- orthorhombic strontium bismuth tantalate (100) with a spinel magnesium indium sulfide (100) overlayer: r2SCAN+rVV10 with HSE06 band edges valence offset (film less substrate) 1.59 eV, conduction offset (film less substrate) 0.582 eV
- cubic strontium titanate (110) with a rhombohedral RbLaO2(10-14) overlayer, lattice match 2: r2SCAN+rVV10 with HSE06 band edges valence offset (film less substrate) 1.70 eV, conduction offset (film less substrate) 3.11 eV
- Pnma LaLuO3(100) on R-3m NaErS2(10-14): r2SCAN+rVV10 with HSE06 band edges (remark: 4f levels left out) valence offset (film less substrate) -1.37 eV, conduction offset (film less substrate) 2.04 eV
- paraelectric barium aluminate (10-10) with a tetragonal SrAu2O4(110) overlayer: r2SCAN+rVV10 with HSE06 band edges valence offset (film less substrate) 0.482 eV, conduction offset (film less substrate) -2.02 eV
- orthorhombic SrGa2Te4(110) with a rhombohedral yttrium oxyfluoride (0001) overlayer, lattice match 2: r2SCAN+rVV10 with HSE06 band edges valence offset (film less substrate) -2.74 eV, conduction offset (film less substrate) 3.07 eV
- orthorhombic tetraindium tritelluride (100) with an orthorhombic thorium diselenide (001) overlayer: r2SCAN+rVV10 with HSE06 band edges valence offset (film less substrate) -0.549 eV, conduction offset (film less substrate) 0.0357 eV
- cubic silicon(100) with an α-Mg3Sb2(0001) overlayer, lattice match 2: r2SCAN+rVV10 with HSE06 band edges valence offset (film less substrate) 0.348 eV, conduction offset (film less substrate) -0.250 eV
- I4/mmm Ba2HfS4(001) on I4/mcm Ba3SiO5(001): r2SCAN+rVV10 with HSE06 band edges valence offset (film less substrate) -0.369 eV, conduction offset (film less substrate) -3.69 eV
- tetragonal AgIn5Se8(001) with a tetragonal InGaAs2(001) [zincblende (100)] overlayer: r2SCAN+rVV10 with HSE06 band edges valence offset (film less substrate) 1.54 eV, conduction offset (film less substrate) 0.921 eV
- stannite Cu2CdSnTe4(101) with a rhombohedral thallium bismuth sulfide (01-12) overlayer: r2SCAN+rVV10 with HSE06 band edges valence offset (film less substrate) -0.549 eV, conduction offset (film less substrate) -0.664 eV
- rhombohedral indium fluoride (01-12) with a titanium dioxide (101) (I41/amd) overlayer: r2SCAN+rVV10 with HSE06 band edges valence offset (film less substrate) 2.18 eV, conduction offset (film less substrate) -0.670 eV
- monoclinic hafnium triselenide (001) with an orthorhombic tin sesquisulfide (101) overlayer: r2SCAN+rVV10 with HSE06 band edges valence offset (film less substrate) 0.412 eV, conduction offset (film less substrate) 0.809 eV
- wurtz-stannite Cu2CdSiS4(010) with a rhombohedral GST124(0001) overlayer: r2SCAN+rVV10 with HSE06 band edges valence offset (film less substrate) 1.31 eV, conduction offset (film less substrate) -0.823 eV
- tetragonal AlGaAs2(100) [zincblende (110)] with an orthorhombic lead zirconate (001) overlayer: r2SCAN+rVV10 with HSE06 band edges valence offset (film less substrate) -2.59 eV, conduction offset (film less substrate) -0.808 eV
- orthorhombic Ca3AsN(110) with a hexagonal thallium indium disulfide (0001) overlayer: r2SCAN+rVV10 with HSE06 band edges valence offset (film less substrate) -0.908 eV, conduction offset (film less substrate) -1.75 eV
- orthorhombic silicon diselenide (110) with a rhombohedral calcium cyanamide (01-12) overlayer: r2SCAN+rVV10 with HSE06 band edges valence offset (film less substrate) 0.768 eV, conduction offset (film less substrate) 2.97 eV
- Cmc21 Si2N2O(100) on R3m InGaZnO4(11-20), fit 2: r2SCAN+rVV10 with HSE06 band edges valence offset (film less substrate) 0.852 eV, conduction offset (film less substrate) 4.52 eV
- P2/c ScNbO4(010) on Ibam Ba2ZnSb2(010): r2SCAN+rVV10 with HSE06 band edges valence offset (film less substrate) -4.40 eV, conduction offset (film less substrate) 0.122 eV
- cubic germanium(110) with an orthorhombic potassium cuprate(III) (110) overlayer: r2SCAN+rVV10 with HSE06 band edges valence offset (film less substrate) -2.31 eV, conduction offset (film less substrate) -0.0335 eV
- ferroelectric orthorhombic zirconia(110) with a cubic SrN2O6(100) overlayer: r2SCAN+rVV10 with HSE06 band edges valence offset (film less substrate) -2.24 eV, conduction offset (film less substrate) -1.96 eV
- rock-salt sodium iodide (110) with a titanium dioxide (110) (P42/mnm) overlayer, lattice match 2: r2SCAN+rVV10 with HSE06 band edges valence offset (film less substrate) -1.40 eV, conduction offset (film less substrate) -2.49 eV
- tetragonal magnesium fluoride (100) with a cubic lead sulfide (100) overlayer: r2SCAN+rVV10 with HSE06 band edges valence offset (film less substrate) 6.92 eV, conduction offset (film less substrate) -2.27 eV
- orthorhombic AgCu2PS4(110) with a cubic magnesium germanide (111) overlayer: r2SCAN+rVV10 with HSE06 band edges valence offset (film less substrate) 1.72 eV, conduction offset (film less substrate) -0.354 eV
- P21/c Mg3P2O8(011) on P4mm BaTiO3(210): r2SCAN+rVV10 with HSE06 band edges valence offset (film less substrate) -2.48 eV, conduction offset (film less substrate) 1.48 eV
- trigonal zirconium diselenide (0001) with a cubic boron phosphide (111)B overlayer: r2SCAN+rVV10 with HSE06 band edges valence offset (film less substrate) 0.0227 eV, conduction offset (film less substrate) 1.13 eV
- trirutile magnesium tantalate (100) with a hexagonal BaAgSb(10-10) overlayer: r2SCAN+rVV10 with HSE06 band edges valence offset (film less substrate) 4.66 eV, conduction offset (film less substrate) 0.571 eV
- Fm-3m PbTe(100) on Fd-3m Si(111): r2SCAN+rVV10 with HSE06 band edges valence offset (film less substrate) 0.000526 eV, conduction offset (film less substrate) -0.730 eV
- tetragonal AlGaAs2(112) [zincblende (110)] with a hexagonal molybdenum diselenide (0001) overlayer: r2SCAN+rVV10 with HSE06 band edges valence offset (film less substrate) 0.192 eV, conduction offset (film less substrate) -0.157 eV
- hexagonal molybdenum diselenide (0001) with a spinel magnesium orthogermanate (111) overlayer: r2SCAN+rVV10 with HSE06 band edges valence offset (film less substrate) -4.29 eV, conduction offset (film less substrate) -0.440 eV
- Pna21 MgGeN2(100) on Pmn21 Cu2CdGeS4(110): r2SCAN+rVV10 with HSE06 band edges valence offset (film less substrate) -0.292 eV, conduction offset (film less substrate) 2.18 eV
- Ia-3d Y3Al5O12(110) on F-43m CdSe(110): r2SCAN+rVV10 with HSE06 band edges valence offset (film less substrate) -1.81 eV, conduction offset (film less substrate) 3.04 eV
- cubic zinc diselenide (100) with a tetragonal neodymium oxybromide (001) overlayer: r2SCAN+rVV10 with HSE06 band edges (remark: 4f levels left out) valence offset (film less substrate) -2.40 eV, conduction offset (film less substrate) 1.44 eV